With DFT (LDA), we obtain for La1 Na1 Pb1 Se1 Te2 (#63) a ΔHf of -0.94 eV/atom.